Simulation summary

DFT-r2SCAN gives the Mössbauer signal from 193Ir nuclei in intermetallic CrFe₂Ir [I4̄m2] a quadrupole splitting (Ir) of 0.90 mm/s, a field gradient Vzz (Ir) of 5.81 ×10²¹ V/m² and a field gradient's asymmetry (Ir) of 0.00.